We ran HSE06 on Rh on Mg's site in rutile MgF2 (space group P42/mnm) and found that its d_min(Rh–F), q = +2 is 1.88 Å, its rhodium displacement from the lattice site in the +2 charge state is 0.01 Å, its d_min(Rh–F), q = +1 is 1.97 Å, its rhodium displacement from the lattice site in the +1 charge state is 0.01 Å, its d_min(Rh–F), q = 0 is 2.02 Å and its rhodium displacement from the lattice site in the 0 charge state is 0.01 Å.